Simulation summary

2,2,6,6-tetramethyl-3,5-heptanedione (enol) adsorbed on α-cristobalite SiO2(101) with 2.4 OSiMe3 and 2.4 OH per nm² (undissociated, 0.61 molecules/nm²) was studied in r2SCAN+rVV10 (remark: one of several forms of this termination), where its distortion energy of the surface on adsorption equals 0.30 eV, its E(adsorbate in adsorbed geometry) − E(relaxed free adsorbate) equals 0.03 eV, its interaction term of the adsorption energy, with adsorbate and surface in their deformed geometries equals -1.12 eV and its change in nonlocal dispersion energy on adsorption equals -0.68 eV.